Calculated properties

NbCoNiAl intermetallic (space group #216), at 3 GPa; DFT (r2SCAN); lowest optical phonon frequency at Γ (imaginary shown as negative): 183.0 cm^-1